Calculated properties

[rev-vdW-DF2] clean (-111) surface of monoclinic HfO2, ordered monolayer of the phosphonic acid C4H11O3P (R-PO(OH)2 → RPO3H* + H*, R = butyl, H* on a surface anion), packing density 2.29 molecules/nm², 1 per supercell (remark: not checked against measurements; protons moved, so the layer isn't quite the equation's product): monolayer formation energy per molecule from the uncoated substrate and the vapor (negative values favorable) = -3.85 eV, monolayer formation energy per unit area from the uncoated surface and the gas (negative if favourable) = -8.8 eV/nm²
[BEEF-vdW on rev-vdW-DF2 geometries] clean Cu(100), ordered monolayer of the phosphonic acid C6H7O3P (R-PO(OH)2 → RPO3H* + ½ H2, R = phenyl), packing density 5.26 molecules/nm², 2 per supercell (remark: not checked against measurements; a proton has passed between the heads, so the equation gives their average form): monolayer formation energy per molecule from the uncoated substrate and the vapor (negative values favorable) = -0.88 eV
[r²SCAN+rVV10 on rev-vdW-DF2 geometries] clean W(110), ordered monolayer of the thiol C11H24S (R-SH → RS* + ½ H2, R = undecyl), packing density 4.72 molecules/nm², 1 per supercell (remark: not checked against measurements): monolayer formation energy per molecule from the uncoated substrate and the vapor (negative values favorable) = -3.39 eV, work function of the bare surface = 5.02 eV
[rev-vdW-DF2] clean Ru(0001), ordered monolayer of the sulfonic acid C18H38O3S (R-SO3H → RSO3* + ½ H2, R = octadecyl), packing density 3.17 molecules/nm², 1 per supercell (remark: not checked against measurements): monolayer formation energy per molecule from the uncoated substrate and the vapor (negative values favorable) = -3.13 eV, monolayer formation energy per unit area from the uncoated surface and the gas (negative if favourable) = -9.9 eV/nm², work function of the bare surface = 5.38 eV
[BEEF-vdW on rev-vdW-DF2 geometries] pristine (101) face of TiO2 in the anatase structure, ordered monolayer of the amine C18H39N (R-NH2 → RNH2*, R = octadecyl), packing density 5.17 molecules/nm², 2 per supercell (remark: not checked against measurements): monolayer formation energy per molecule from the uncoated substrate and the vapor (negative values favorable) = -1.91 eV
[r²SCAN+rVV10 on rev-vdW-DF2 geometries] unfunctionalized Cu2O(111), ordered monolayer of the carboxylic acid C13H10O2 (R-COOH → RCOO* + H*, R = biphenyl-4-yl, H* on a surface anion), packing density 4.84 molecules/nm², 3 per supercell (remark: not checked against measurements; a non-stoichiometric surface may be more stable; not every molecule is bonded to the surface; protons moved, so the layer isn't quite the equation's product; includes a rearrangement of the surface): monolayer formation energy per molecule from the uncoated substrate and the vapor (negative values favorable) = -2.07 eV
[BEEF-vdW on rev-vdW-DF2 geometries] unfunctionalized GaN(10-10), ordered monolayer of the thiol C12H26S (R-SH → RS* + H*, R = dodecyl, H* on a surface anion), packing density 4.06 molecules/nm², 2 per supercell (remark: not checked against measurements): monolayer formation energy per molecule from the uncoated substrate and the vapor (negative values favorable) = -3.19 eV
[rev-vdW-DF2] unfunctionalized TiN(100), ordered monolayer of the carboxylic acid C13H26O2 (R-COOH → RCOO* + ½ H2, R = dodecyl), packing density 3.2 molecules/nm², 2 per supercell (remark: not checked against measurements): monolayer formation energy per molecule from the uncoated substrate and the vapor (negative values favorable) = -3.13 eV, monolayer formation energy per unit area from the uncoated surface and the gas (negative if favourable) = -10.0 eV/nm², work function of the bare surface = 3.18 eV
[r²SCAN+rVV10 on rev-vdW-DF2 geometries] clean Co(0001), ordered monolayer of the alcohol C4H10O (R-OH → RO* + ½ H2, R = butyl), packing density 3.81 molecules/nm², 1 per supercell (remark: not checked against measurements): monolayer formation energy per molecule from the uncoated substrate and the vapor (negative values favorable) = -1.30 eV, work function of the bare surface = 5.12 eV
[BEEF-vdW on rev-vdW-DF2 geometries] clean Ag(111), ordered monolayer of the carboxylic acid C13H26O2 (R-COOH → RCOO* + ½ H2, R = dodecyl), packing density 4.63 molecules/nm², 1 per supercell (remark: not checked against measurements): monolayer formation energy per molecule from the uncoated substrate and the vapor (negative values favorable) = -0.75 eV, work function of the bare surface = 4.65 eV
[r²SCAN+rVV10 on rev-vdW-DF2 geometries] clean Mo(110), ordered monolayer of the carboxylic acid C19H38O2 (R-COOH → RCOO* + ½ H2, R = octadecyl), packing density 4.77 molecules/nm², 1 per supercell (remark: not checked against measurements; a carboxylate has bent over, and binds through its carbon too): monolayer formation energy per molecule from the uncoated substrate and the vapor (negative values favorable) = -3.83 eV
[BEEF-vdW on rev-vdW-DF2 geometries] (0001)-oriented β-Si3N4 functionalized with OH (6.0 nm⁻²) and NH (6.0 nm⁻²), ordered monolayer of the aminosilane C14H16F17NSi (O-H* + R-SiMe2(NMe2) → O-SiMe2R* + HNMe2, R = 1H,1H,2H,2H-perfluorodecyl), packing density 2 molecules/nm², 1 per supercell (remark: not checked against measurements): monolayer formation energy per molecule from the uncoated substrate and the vapor (negative values favorable) = -1.58 eV
[rev-vdW-DF2] clean Ta(110), ordered monolayer of the carboxylic acid C9H18O2 (R-COOH → RCOO* + ½ H2, R = octyl), packing density 3.72 molecules/nm², 2 per supercell (remark: not checked against measurements; a carboxylate has bent over, and binds through its carbon too): monolayer formation energy per molecule from the uncoated substrate and the vapor (negative values favorable) = -4.05 eV, monolayer formation energy per unit area from the uncoated surface and the gas (negative if favourable) = -15.1 eV/nm²
[optB88-vdW on rev-vdW-DF2 geometries] alpha-phase Al2O3 with a clean exposed (0001) plane, ordered monolayer of the amine C12H27N (R-NH2 → RNH2*, R = dodecyl), packing density 2.56 molecules/nm², 1 per supercell (remark: not checked against measurements): monolayer formation energy per molecule from the uncoated substrate and the vapor (negative values favorable) = -3.19 eV
[optB88-vdW on rev-vdW-DF2 geometries] clean (-111) surface of monoclinic ZrO2, ordered monolayer of the thiol C10H5F17S (R-SH → RS* + H*, R = 1H,1H,2H,2H-perfluorodecyl, H* on a surface anion), packing density 2.25 molecules/nm², 1 per supercell (remark: not checked against measurements): monolayer formation energy per molecule from the uncoated substrate and the vapor (negative values favorable) = -2.49 eV
[optB88-vdW on rev-vdW-DF2 geometries] clean (001) surface of monoclinic WO3, ordered monolayer of the carboxylic acid C13H26O2 (R-COOH → RCOO* + H*, R = dodecyl, H* on a surface anion), packing density 1.84 molecules/nm², 1 per supercell (remark: not checked against measurements; protons moved, so the layer isn't quite the equation's product): monolayer formation energy per molecule from the uncoated substrate and the vapor (negative values favorable) = -2.59 eV